Calculated properties

Ag at the Σ27 (115)[1-10] symmetric tilt grain boundary in fcc Cu, substituting for Cu, 3.01 solute atoms per nm²
functional: DFT-r2SCAN
remark: may depend on the cell's size
closest Ag-Ag approach: 2.53 angstrom
minimum Ag–Cu separation: 2.65 angstrom
net atomic charge of the Ag solute from Bader analysis: -0.06 e
additional expansion perpendicular to the boundary plane vs. the clean boundary: 0.13 angstrom

the Σ9 (221)[1-10] symmetric tilt grain boundary in fcc Ag
functional: DFT-r2SCAN
closest Ag-Ag approach: 2.72 angstrom